compound & case & theory & remark & result \\
\hline
bare TiN(100) & one impact of a neutral 25 eV Ar atom, incident along the normal, on a line that passes 0.63 Å from N at the top and 1.49 Å from Ti 0.2 Å below the top, slab at 0 K, depths below the host's highest atom, negative above it & r²SCAN molecular dynamics & one trajectory, not a mean & shortest projectile–atom distance in the 41.2 fs snapshot 1.99 angstrom; shortest projectile–atom distance in the 77.6 fs snapshot 2.74 angstrom; shortest projectile–atom distance in the 99.6 fs snapshot 2.89 angstrom; shortest projectile–atom distance in the 118.6 fs snapshot 2.75 angstrom; shortest projectile–atom distance in the 149.9 fs snapshot 2.98 angstrom; shortest projectile–atom distance in the 164.5 fs snapshot 3.50 angstrom \\
restructured amorphous Si$_{3}$N$_{4}$ with fluorine and NH & one impact of a neutral 5 eV O atom, normal incidence aimed 1.77 Å from H and 1.30 Å from N, the first 0.7 Å above the top and the second at the top, slab at 0 K, host's highest atom as depth zero with negative values above it & r²SCAN molecular dynamics & one trajectory, not a mean; a learned potential made the glass & shortest projectile–atom distance in the 1.2 fs snapshot 2.83 angstrom; shortest projectile–atom distance in the 9.2 fs snapshot 2.37 angstrom; shortest projectile–atom distance in the 17.2 fs snapshot 2.03 angstrom; shortest projectile–atom distance in the 25.3 fs snapshot 1.70 angstrom; shortest projectile–atom distance in the 33.5 fs snapshot 1.42 angstrom; shortest projectile–atom distance in the 41.9 fs snapshot 1.39 angstrom \\